compound  symmetry  system  functional  remark  result
hexagonal MoAs<sub>2</sub>  P-6m2  -  DFT (r2SCAN)  -  ΔE<sub>f</sub> -0.24 eV/atom
B2 RhIn  -  -3% biaxial strain in the (001) plane  hybrid DFT (HSE06)  without LO-TO splitting  top zone-centre optical mode 185 cm-1
cubic ordered Sc<sub>0.75</sub>Al<sub>0.25</sub>N  Pm-3m  at 20 GPa  hybrid DFT (HSE06)  -  theoretical minimum vertical band gap 1.265 eV
zinc-blende MgSe  F-43m  +1.5% biaxial strain in the (001) plane  DFT (r2SCAN)  without LO-TO splitting  top zone-centre optical mode 271 cm-1
LiReO4  I-4  -  DFT-PBEsol  -  theoretical bandgap 4.27 eV
hexagonal FeB<sub>2</sub>  P6<sub>3</sub>/mmc  -  PET-MAD-S 1.6 (machine-learned potential)  without LO-TO splitting  top zone-centre optical mode 753 cm-1
trigonal Ba<sub>3</sub>FeBi<sub>2</sub>O<sub>9</sub>  P-3m1  +2.25% shear strain between [11-20] and [1-100]  r²SCAN+rVV10  -  N(E) within ~0.4 eV of E<sub>F</sub> 0.083 states/eV per atom; DOS spin polarization near E<sub>F</sub> -21.58 %; largest on-site spin moment 3.859 μB
tetragonal Pb<sub>2</sub>Fe<sub>2</sub>OS<sub>2</sub>F<sub>2</sub>  I4/mmm  -  hybrid DFT (HSE06)  -  largest on-site spin moment 3.485 μB
Li3MoO3F3  R3  -1% biaxial strain in the (0001) plane  PET-MAD-S 1.6+D3(BJ) (machine-learned potential)  -  E(ε) − E(0) 0.947 meV atom⁻¹; mean in-plane stress (negative in compression) -1.578 GPa
HgAlTeI  P3m1  -  DFT-PBEsol  doubtful: it relaxed to a cell whose proportions differ from the given one's by over 8%  conduction-band effective mass 0.28 m₀
Sr3CaMg2  P4/mmm  -  PET-OMAD-S (machine-learned potential)  -  Voigt–Reuss–Hill shear modulus 9.89 GPa; aggregate Young's modulus Y (VRH) 24.82 GPa; elastic stiffness coefficient c<sub>11</sub> 27.13 GPa; elastic stiffness coefficient c<sub>12</sub> 10.52 GPa; elastic stiffness coefficient c<sub>13</sub> 14.31 GPa; elastic stiffness coefficient c<sub>33</sub> 19.90 GPa
cubic ErMnIr<sub>4</sub>  F-43m  -  DFT-PBEsol  not the ground state  ΔE<sub>f</sub> -0.20 eV/atom